one rhenium atom on a suspended hexagonal BN single layer with a four-atom nanopore centred on a missing B site, its three neighbours also missing was studied in HSE06+rVV10 on r²SCAN+rVV10 geometries (remark: the same calculation in r2SCAN+rVV10 missed its lab check; the path didn't fully converge; a second code binds it more weakly), where its energy relative to the free atom (at the transition state for passing through) equals -3.68 eV.